- NaY2AgSe4 in P2/m, neutral Ag vacancy, 32-atom cell, from the pure elements: PET-OMat-S (machine-learned potential) energy of formation 0.18 eV